Q: What does r²SCAN+rVV10 give for cubic SrTiO₃(110) covered by cubic CdTe(110)?
A: The W_sep is 0.382 J/m², the minimum atom–atom distance between film and substrate is 2.22 Å and the interface dipole barrier is 0.531 eV.

Task: estimate the r²SCAN+rVV10 result for cubic GaN(110) covered by hexagonal Zr₅Ge₃(101̄0) (remark: this method failed a lab check: work of separation).
Answer: W_sep 3.50 J/m²

Task: estimate the r²SCAN+rVV10 result for orthorhombic CaAg(010) covered by Cu3Au-type NbIr₃(111).
Answer: W_sep 2.53 J/m², minimum atom–atom distance between film and substrate 2.73 Å and contact potential 2.61 eV

Task: estimate the r²SCAN+rVV10 result for ε-Cu₁₅Si₄(110) covered by tetragonal Co₂B(101).
Answer: W_sep 3.80 J/m², minimum atom–atom distance between film and substrate 2.08 Å and contact potential 0.120 eV

Task: estimate the r²SCAN+rVV10 result for full-Heusler Co₂FeAl(110) covered by cubic TiIr₃(110).
Answer: W_sep 4.98 J/m², minimum atom–atom distance between film and substrate 2.47 Å and contact potential -0.108 eV

Q: What does r²SCAN+rVV10 give for cubic ZnGa₂O₄(100) covered by cubic BaZrO₃(100)?
A: The W_sep is 1.86 J/m², the minimum atom–atom distance between film and substrate is 1.91 Å and the interface dipole barrier is -2.08 eV.

Q: What does r²SCAN+rVV10 give for orthorhombic ZnSiN₂(100) covered by face-centered cubic Pt(111) (remark: this method failed a lab check: work of separation)?
A: The W_sep is 2.34 J/m².

Task: estimate the r²SCAN+rVV10 result for monoclinic TaS₃(101̄) covered by face-centered cubic Pt(110).
Answer: W_sep 1.39 J/m², minimum atom–atom distance between film and substrate 2.12 Å and contact potential 0.507 eV